triclinic rubidium gallium bromide RbGaBr₆ [P1] was studied in PBEsol, where its G_VRH equals 2.43 GPa, its VRH Young's modulus equals 6.36 GPa, its Poisson's ratio from the Hill-averaged bulk and shear moduli equals 0.310, its polycrystalline longitudinal sound velocity equals 1.592 km s⁻¹ and its polycrystalline transverse sound velocity equals 0.835 km s⁻¹.

Within EAM (force field), rhombohedral intermetallic Pt₅Au₃ [R3̄m] is found to have a G_VRH of 38.82 GPa, a VRH Young's modulus of 110.3 GPa, a single-crystal elastic constant C11 of 285.4 GPa, a single-crystal elastic constant C12 of 203.4 GPa, a single-crystal elastic constant C13 of 201.1 GPa and a single-crystal elastic constant C33 of 307.9 GPa.